Computed values

We ran harmonic transition-state theory on rev-vdW-DF2 on CH₃NH(a) → CH₂NH(a) + H(a) on the Mo(111) facet (remark: this method missed its lab check on barriers) and found that its decadic logarithm of the forward rate coefficient in s⁻¹ at 200 °C is 6.7, its decadic logarithm of the forward rate coefficient in s⁻¹ at 300 °C is 7.7, its decadic logarithm of the forward rate coefficient in s⁻¹ at 400 °C is 8.4 and its log10 of the reverse rate coefficient in s⁻¹ per surface site at 300 °C, for unit coverages of the reacting species is 5.0.

We ran LAK on r2SCAN geometries on an O atom (bonded to 1 In, 2 Ga and 1 Zn; 3.41 Å from the defect) at an O vacancy (charge 0; the missing O was bonded to 2 In and 1 Ga; nearest metals In at 2.0 Å, In at 2.4 Å, Ga at 2.6 Å, Zn at 3.1 Å and In at 3.8 Å) in amorphous multicomponent oxide with In, Ga and Zn cations in a mole ratio of 1:1:2 (remark: such values missed their lab check; a learned potential made the glass) and found that its ¹⁷O QCC (C_Q) is 2.32 MHz.

When a C atom (in C4H9Cl2HfO; bonded to O and 3 C) of the adsorbed product of the step O-HfCl3* + tBuOH → O-HfCl2(OtBu)* + HCl (earlier: HfCl4 binds at O-H and loses Cl as HCl) on α-cristobalite SiO₂(101) surface with 4.9 single silanol groups per nm² (adsorbate coverage of 0.61 per nm²) is calculated with HSE06 ΔSCF on r2SCAN+rVV10 geometries (remark: not checked against measurements; the product may have lower forms), the core-level C 1s binding-energy shift (relative to C bonded to O and 3 C in gaseous tBuOH) is -0.15 eV.

We ran rev-vdW-DF2 on AlClI adsorbed on Al/Rh-terminated RhAl(110) (remark: this method missed its lab check; a pose with a barely broken bond is lower; some starts fell apart, so it may be short-lived) and found that its formation energy ΔE_f with respect to solid aluminum and gaseous HCl, HI and H₂ is -4.00 eV.